DFT (LDA) gives beta-Si3N4 (P63/m) (started as P63) an energy relative to the P63/m structure of 0.00 meV/atom.

DFT-PBEsol gives gamma-germanium(IV) nitride (Fd$\bar{3}$m, No. 227) (remark: doubtful: it includes the strain energy of another functional's geometry) an energy relative to the P63/m structure of 49.12 meV/atom.

PBE+D3(BJ) predicts that the tin arsenide Sn$_{3}$As$_{4}$ (I$\bar{4}$3d, No. 220) (remark: doubtful: it includes the strain energy of another functional's geometry) has an energy relative to the P63/m structure of -84.86 meV/atom.

DFT-r2SCAN predicts that beta-Sn3N4 (P63/m) (started as P63) has an energy relative to the P63/m structure of -0.03 meV/atom.